We ran r2SCAN on Hf<sub>3</sub>Os<sub>2</sub>Au<sub>2</sub> (R3) and found that its E<sub>form</sub> is -0.5 eV/atom. When Ba<sub>2</sub>ScInSnO<sub>3</sub> (102) (P4/nmm) is calculated with r2SCAN, the workfunction is 2.2 eV. We ran HSE06+D3 on Cu<sub>2</sub>O (Pn-3m) and found that its E<sub>form</sub> is -0.4 eV/atom. Experiment gives Cu2O (Pn-3m) a formation enthalpy of -168.6 kJ/mol (cuprite, 298 K). We ran r2SCAN on chalcopyrite BeSiAs<sub>2</sub> (100) (I-42d) and found that its surface energy per unit area is 1.1 J m⁻². We ran r2SCAN on L12 MnNi<sub>3</sub> (Pm-3m) and found that its E<sub>form</sub> is -0.2 eV/atom. We ran r2SCAN+U+rVV10 on LiCrF6 (P-1) and found that its G-modulus is 13 GPa and its Young's modulus is 32 GPa. When ordered Zr<sub>0.2</sub>Ti<sub>0.8</sub>N (I4/m) is calculated with r2SCAN, the bulk modulus is 282 GPa. When Se<sub>7</sub>S<sub>2</sub> (C2) is calculated with r2SCAN+rVV10, the V/N is 26 Å³ per atom. We ran r2SCAN+rVV10 on Cu<sub>3</sub>Sn<sub>2</sub>Si<sub>3</sub>P<sub>6</sub> (I-43m) and found that its total magnetic moment per atom is 0.0 μB/atom. When Mn<sub>2</sub>Ga<sub>5</sub> (310) (P4/mbm) is calculated with r2SCAN, the surface energy per unit area is 1.0 J m⁻². When BaZnAl<sub>4</sub>Si<sub>2</sub> (R-3m) is calculated with r2SCAN, the E<sub>form</sub> is -0.2 eV/atom. We ran HSE06 on BiAs<sub>3</sub>O<sub>6</sub> (P2<sub>1</sub>) and found that its V/N is 18 Å³ per atom. When Mo<sub>2</sub>COS (Cmcm) is calculated with r2SCAN, the theoretical density is 6.09 g/cc, the ΔE vs. competing phases is 628 meV per atom, the crystal binding energy relative to isolated atoms is 5.28 eV/atom and the DOS at the Fermi level is 0.66 per eV per atom. We ran r2SCAN on KCa<sub>2</sub>Ta<sub>3</sub>O<sub>10</sub> (P-1) and found that its theoretical density is 6.16 g/cc, its ΔE vs. competing phases is 17 meV per atom and its crystal binding energy relative to isolated atoms is 6.77 eV/atom. When Li<sub>2</sub>Pb<sub>3</sub>Cl<sub>8</sub> (C2/m) (spin-unpolarized) is calculated with HSEsol, the calculated band-gap energy is 4.2 eV. We ran r2SCAN on YPd<sub>4</sub>Cu<sub>6</sub>Au<sub>2</sub> (011) (Immm) and found that its surface energy per unit area is 1.5 J m⁻².